DFT results

- the reaction cyclo[CH2CH2CH2CHCH]* → cyclo[CH2CH2CHCHCH]* + H* on Al/Cu-terminated η2-CuAl(001) (axes b < c < a): optB88-vdW//rev-vdW-DF2 (remark: the same calculation in rev-vdW-DF2 missed its lab check) Ea from the adsorbed reactant 1.05 eV, Ea,app (from the gas-phase reactant) -0.38 eV
- MoI* → Mo* + I* bond scission on Si-terminated Mo₃Si (110) pre-covered with 11.8 Si nm⁻², 1.35 nm² cell: r2SCAN+rVV10//rev-vdW-DF2 (remark: the same calculation in rev-vdW-DF2 missed its lab check on clean surfaces' barriers; the surface itself rearranges; the barrier may be too high, as the path starts above the reactants' lowest state) Ea from the adsorbed reactant 0.60 eV, reverse activation energy relative to the separately adsorbed products 0.32 eV
- CH₃C(O)CHC(CH₂)O(ads) → CH₂C(O)CHC(CH₂)O(ads) + H(ads) on the Ir(100) surface: rev-vdW-DF2 (remark: this method missed its lab check) Ea from the adsorbed reactant 0.58 eV
- reaction W((CH3)3CN)2(N(CH3)2)2* → W((CH3)3CN)(N(CH3)2)2* + (CH3)3CN* on W(110): rev-vdW-DF2 (remark: this method missed its lab check) Ea from the adsorbed reactant 0.50 eV, Ea,app (from the gas-phase reactant) -4.08 eV